Calculated properties

zinc blende AlAs, P_Al by r²SCAN with HSE06 band edges (remark: such peaks were too low in GaN) → photoluminescence peak energy for radiative recombination of a valence-band hole with the defect in charge state 0 1.02 eV
cubic Sc2O3, Na_i by r²SCAN with HSE06 band edges (remark: a lower state may be missing; the carriers may be the host's own; such peaks were too low in GaN) → photoluminescence peak energy for radiative recombination of a valence-band hole with the defect in charge state 0 3.84 eV
rhombohedral BaTiO3 [R3m], interstitial Cr by r²SCAN with HSE06 band edges (remark: a lower state may be missing; such peaks were too low in GaN) → E_em (radiative e⁻ capture, initial charge +3) 1.50 eV
hexagonal CdS, Sb_Cd by r²SCAN+rVV10 with HSE06 band edges (remark: such peaks were too low in GaN) → E_em (radiative e⁻ capture, initial charge +2) 1.44 eV
ordered Hf0.5Zr0.5O2 [P21], C_Zr, an ordered alloy by r²SCAN with HSE06 band edges + a polaron self-interaction correction (remark: such peaks were too low in GaN) → E_em (radiative e⁻ capture, initial charge +1) 3.55 eV
HfO2 [Pca21], Cu on Hf's site by r²SCAN with HSE06 band edges (remark: such peaks were too low in GaN; this method missed its lab check on levels) → photoluminescence peak energy for radiative recombination of a valence-band hole with the defect in charge state -3 2.30 eV
rutile SnO2 [P42/mnm], Mn_i by r²SCAN with HSE06 band edges (remark: a lower state may be missing; an unsure finite-size correction; such peaks were too low in GaN) → E_em (radiative e⁻ capture, initial charge +4) 0.72 eV
monoclinic ZrO2 [P21/c], Co on Zr's site by r²SCAN with HSE06 band edges (remark: such peaks were too low in GaN; this method missed its lab check on levels) → E_em (radiative e⁻ capture, initial charge -1) 1.84 eV
ordered PbZr0.5Ti0.5O3 [R3m], Nb_Zr by r²SCAN with HSE06 band edges (remark: a charge may not be stable; such peaks were too low in GaN; this method missed its lab check on levels) → photoluminescence peak energy for radiative recombination of a valence-band hole with the defect in charge state 0 2.77 eV
CuAu-ordered Ga0.5Al0.5As, Pb_Ga, an ordered alloy by r²SCAN with HSE06 band edges (remark: such peaks were too low in GaN; this method missed its lab check on levels) → photoluminescence peak energy for radiative recombination of a valence-band hole with the defect in charge state 0 1.08 eV
2H-WS2 [P63/mmc], Hf_W by r²SCAN+rVV10 with HSE06 band edges (remark: such peaks were too low in GaN) → photoluminescence peak energy for radiative recombination of a valence-band hole with the defect in charge state -2 0.81 eV
3C-SiC [F-43m], Zn on C's site by r²SCAN with HSE06 band edges (remark: such peaks were too low in GaN) → E_em (radiative e⁻ capture, initial charge +2) 0.83 eV
B-Ta2O5, H_i by r²SCAN with HSE06 band edges + a polaron self-interaction correction (remark: a lower state may be missing; a charge may not be stable; such peaks were too low in GaN; not checked against measurements) → photoluminescence peak energy for radiative recombination of a valence-band hole with the defect in charge state 0 3.53 eV
β-Si3N4, Pd_Si by r²SCAN with HSE06 band edges (remark: such peaks were too low in GaN) → photoluminescence peak energy for radiative recombination of a valence-band hole with the defect in charge state -2 2.29 eV
sinoite (Si2ON2), Ru_i by r²SCAN with HSE06 band edges (remark: a lower state may be missing; such peaks were too low in GaN) → photoluminescence peak energy for radiative recombination of a valence-band hole with the defect in charge state 0 1.30 eV
B4C [Cm], Al_i by r²SCAN with HSE06 band edges (remark: a lower state may be missing; a charge may not be stable; such peaks were too low in GaN) → E_em (radiative e⁻ capture, initial charge +2) 0.99 eV
corundum (Al2O3), Fe_Al by r²SCAN with HSE06 band edges (remark: such peaks were too low in GaN; this method missed its lab check on levels) → photoluminescence peak energy for radiative recombination of a valence-band hole with the defect in charge state -1 3.50 eV
alpha-quartz GeO2, F_O by r²SCAN with HSE06 band edges (remark: such peaks were too low in GaN; this method missed its lab check on levels) → photoluminescence peak energy for radiative recombination of a valence-band hole with the defect in charge state -1 1.71 eV